crystal; case; method; remark; result
W-doped α-Ga2O3 (R-3c) with 3.12% of the Ga sites substituted (1.3×10²¹ cm⁻³); q = 0 dopants in a periodic supercell, undoped-host r2SCAN lattice parameters, 3 site symmetry, scalar-relativistic; LAK on r2SCAN geometries; not checked against measurements; "calculated mean energy of the majority-spin impurity band in the gap (above the valence band edge) 3.61 eV; calculated bottom of the majority-spin impurity band in the gap (above the valence band edge) 3.56 eV; calculated top of the majority-spin impurity band in the gap (above the valence band edge) 3.70 eV; filling of the majority-spin impurity band in the gap 100 %; share on W of the majority-spin impurity band in the gap 78 %; share on W's neighbors of the majority-spin impurity band in the gap 12 %"
InAlP2 (P-4m2) with Sn on 3.12% of the Al sites (3.4×10²⁰ cm⁻³); ordered alloy, periodic array of neutral dopants, at the undoped r2SCAN lattice, no spin-orbit coupling; LAK on r2SCAN geometries; not checked against measurements; "calculated mean energy of the majority-spin impurity band in the gap (above the valence band edge) 2.05 eV; calculated bottom of the majority-spin impurity band in the gap (above the valence band edge) 1.85 eV; calculated top of the majority-spin impurity band in the gap (above the valence band edge) 2.12 eV; filling of the majority-spin impurity band in the gap 99 %; share on Sn of the majority-spin impurity band in the gap 30 %; share on Sn's neighbors of the majority-spin impurity band in the gap 47 %"